- [CoF₅(H₂O)]²⁻ dissolved in water, octahedral, S = 0: B3LYP-D4/C-PCM with no outer waters (remark: a species may have a lower form) shortest bond length from Co to F 1.849 Å, longest bond length from Co to F 1.874 Å, bond length from Co to water 1.981 Å
- [CoF₃(H₂O)₃]⁰(aq), octahedral, S = 0: B3LYP-D4/C-PCM with no outer waters shortest bond length from Co to F 1.824 Å, longest bond length from Co to F 1.845 Å, shortest bond length from Co to water 1.931 Å, longest bond length from Co to water 1.957 Å